First-principles data

With r2SCAN+rVV10, we obtain for triclinic C2H8AgN2O4Re (P-1) a modulus of rigidity of 8.9 GPa, a modulus of elasticity in tension of 23.7 GPa, a Poisson's ratio of 0.33, a mass density of 3.84 g/cc, a bulk modulus of elasticity of 21.5 GPa and a universal elastic anisotropy (A_U) of 1.3.
Calculations on orthorhombic ScMgPd (Cmcm) with r2SCAN meta-GGA yield a modulus of rigidity of 32.1 GPa, a modulus of elasticity in tension of 85.9 GPa, a Poisson's ratio of 0.34, a mass density of 5.13 g/cc, a bulk modulus of elasticity of 87.0 GPa and a universal elastic anisotropy (A_U) of 0.41.
With r2SCAN meta-GGA, we obtain for trigonal AgZnScF6 (P-31c) a modulus of rigidity of 14.9 GPa, a modulus of elasticity in tension of 40.6 GPa, a Poisson's ratio of 0.37, a mass density of 4.30 g/cc, a bulk modulus of elasticity of 42.2 GPa and a universal elastic anisotropy (A_U) of 1.5.
Calculations on tetragonal Sc3Ni2In (P4/mmm) with r2SCAN meta-GGA yield a modulus of rigidity of 42.0 GPa, a modulus of elasticity in tension of 110 GPa, a Poisson's ratio of 0.31, a mass density of 5.69 g/cc, a bulk modulus of elasticity of 95.8 GPa and a universal elastic anisotropy (A_U) of 0.55.
Calculations on NbV2W2 (R-3m) with r2SCAN meta-GGA yield a modulus of rigidity of 50.9 GPa, a modulus of elasticity in tension of 142 GPa, a Poisson's ratio of 0.40, a mass density of 12.2 g/cc, a bulk modulus of elasticity of 230 GPa and a universal elastic anisotropy (A_U) of 0.93.
Calculations on cubic MnCoNiAl (F-43m) with r2SCAN meta-GGA yield a modulus of rigidity of 112 GPa, a modulus of elasticity in tension of 279 GPa, a Poisson's ratio of 0.25, a mass density of 7.04 g/cc, a bulk modulus of elasticity of 182 GPa and a universal elastic anisotropy (A_U) of 0.81.
Calculations on orthorhombic LaCo2Al10 (Cmcm) with r2SCAN meta-GGA yield a modulus of rigidity of 76.5 GPa, a modulus of elasticity in tension of 187 GPa, a Poisson's ratio of 0.22, a mass density of 4.28 g/cc, a bulk modulus of elasticity of 111 GPa and a universal elastic anisotropy (A_U) of 0.02.
Calculations on hexagonal Cr4GaAlC2 (P-6m2) with r2SCAN meta-GGA yield a modulus of rigidity of 127 GPa, a modulus of elasticity in tension of 304 GPa, a Poisson's ratio of 0.19, a mass density of 6.04 g/cc, a bulk modulus of elasticity of 166 GPa and a universal elastic anisotropy (A_U) of 0.01.
With r2SCAN meta-GGA, we obtain for tetragonal Ti5WCo4 (P4/mmm) a modulus of rigidity of 77.8 GPa, a modulus of elasticity in tension of 202 GPa, a Poisson's ratio of 0.30, a mass density of 7.87 g/cc, a bulk modulus of elasticity of 166 GPa and a universal elastic anisotropy (A_U) of 0.06.
With r2SCAN meta-GGA, we obtain for cubic Hf2CoIr (Fm-3m) a modulus of rigidity of 72.6 GPa, a modulus of elasticity in tension of 193 GPa, a Poisson's ratio of 0.33, a mass density of 15 g/cc, a bulk modulus of elasticity of 185 GPa and a universal elastic anisotropy (A_U) of 0.14.
Calculations on La3Ni2Zn2Si4 (Immm) with r2SCAN meta-GGA yield a modulus of rigidity of 59.4 GPa, a modulus of elasticity in tension of 148 GPa, a Poisson's ratio of 0.24, a mass density of 6.03 g/cc, a bulk modulus of elasticity of 95.6 GPa and a universal elastic anisotropy (A_U) of 0.09.
Calculations on tetragonal CrMn2Pt9 (P4/mmm) with r2SCAN meta-GGA yield a modulus of rigidity of 91.6 GPa, a modulus of elasticity in tension of 243 GPa, a Poisson's ratio of 0.33, a mass density of 17.8 g/cc, a bulk modulus of elasticity of 232 GPa and a universal elastic anisotropy (A_U) of 0.34.
With r2SCAN+rVV10, we obtain for hexagonal La3ZrSb5 (P63/mcm) a modulus of rigidity of 37.2 GPa, a modulus of elasticity in tension of 94.0 GPa, a Poisson's ratio of 0.26, a mass density of 7.24 g/cc, a bulk modulus of elasticity of 66.4 GPa and a universal elastic anisotropy (A_U) of 0.03.
With r2SCAN meta-GGA, we obtain for orthorhombic Y2FeIr4B4 (Fmmm) a modulus of rigidity of 127 GPa, a modulus of elasticity in tension of 319 GPa, a Poisson's ratio of 0.26, a mass density of 12 g/cc, a bulk modulus of elasticity of 215 GPa and a universal elastic anisotropy (A_U) of 0.21.
Calculations on tetragonal Ca2Ni4Ge3Sb (P-4m2) with r2SCAN meta-GGA yield a modulus of rigidity of 39.3 GPa, a modulus of elasticity in tension of 105 GPa, a Poisson's ratio of 0.33, a mass density of 6.39 g/cc, a bulk modulus of elasticity of 102 GPa and a universal elastic anisotropy (A_U) of 0.22.
With r2SCAN+U, we obtain for triclinic Na2Co5Mo4O16Cl4 (P-1) a modulus of rigidity of 28.3 GPa, a modulus of elasticity in tension of 74.3 GPa, a Poisson's ratio of 0.31, a mass density of 3.91 g/cc, a bulk modulus of elasticity of 64.1 GPa and a universal elastic anisotropy (A_U) of 0.63. Measurements on Na2Co5Mo4O16Cl4 (C2/m) find a density of 3.92 g/cm³ (single crystal, X-ray density, X-ray diffraction).